Calculated properties

compound  space group  theory  intraband plasma energy ħω_p [eV]
K3Ba2N  P-3m1  r2SCAN, from the optical spectrum  3.08
β-LiPb  -  r2SCAN, from the optical spectrum  9.57
Rb2K4O  I4/mmm  r2SCAN, from the optical spectrum  2.63
Ta2Zn3Al14Si  C2/m  r2SCAN, from the optical spectrum  4.16